Computed values

Task: estimate the HSE06 result for the calcium–phosphorus complex (Ca_Ga–P_N) in wurtzite gallium(III) nitride (lowest-energy structure taken separately for each charge) (remark: the pair may not be bound; not checked against measurements).
Answer: ε(0/-1) − E_VBM at ΔV/V = -1.5% (hydrostatic) 1.101 eV, ε(0/-1) − E_VBM at ΔV/V = +1.5% (hydrostatic) 1.099 eV, (0/-1) charge transition level above the VBM at +2% biaxial strain in the (001) plane 1.144 eV and (0/-1) charge transition level above the VBM at +1% strain under uniaxial stress along [100], most favorable defect orientation 1.098 eV

Task: estimate the HSE06 result for the gallium–nitrogen complex (Ga_Al–N_O) in α-aluminum oxide (lowest-energy structure taken separately for each charge) (remark: the supercell may bias an open shell's anisotropy; not checked against measurements).
Answer: ε(0/-1) − E_VBM at ΔV/V = -1.5% (hydrostatic) 2.735 eV, ε(0/-1) − E_VBM at ΔV/V = +1.5% (hydrostatic) 2.693 eV, (0/-1) charge transition level above the VBM at -2% biaxial strain in the (001) plane 2.720 eV, (0/-1) charge transition level above the VBM at +2% biaxial strain in the (001) plane 2.515 eV, (0/-1) charge transition level above the VBM at -1% strain under uniaxial stress along [100], most favorable defect orientation 2.720 eV and (0/-1) charge transition level above the VBM at +1% strain under uniaxial stress along [100], most favorable defect orientation 2.692 eV